Task: estimate the r2SCAN result for Sr3Tl (P4/mmm).
Answer: ΔHf -0.27 eV/atom

Q: What does LDA give for TiGaH6 (R-3m, rhombohedral)?
A: The average DOS within approximately ±0.2 eV of the Fermi level is 0.170 states/eV per atom, the G_Hill is 66.78 GPa, the Young's modulus E in the Hill approximation is 169.1 GPa, the Poisson's ratio νH in the Hill approximation is 0.266, the polycrystalline longitudinal sound velocity is 7.079 km s⁻¹ and the shear sound speed (polycrystalline) is 3.998 km s⁻¹.